Q: What does PBE give for CoCuInSb [Pmn21]?
A: The density of states within about 0.4 eV of the Fermi energy is 0.618 states/eV per atom.

Task: estimate the LAK result for neutral Zr on the Hf site (Zr_Hf) (site 2 of 2) in HfZrS2Te2 [Pm, no. 6] (24-atom cell).
Answer: density of states within about 0.4 eV of the Fermi energy 0.152 states/eV per atom

Q: What does r2SCAN give for ZnFe15 [Pm-3m, no. 221]?
A: The density of states within about 0.4 eV of the Fermi energy is 0.691 states/eV per atom, the spin polarization near E_F is -56.24 % and the largest atomic spin magnetic moment is 2.735 μB.

Q: What does PBEsol give for C on the N site (C_N) in delta′-Ti2N (1 in 10)?
A: The density of states within about 0.4 eV of the Fermi energy is 0.474 states/eV per atom.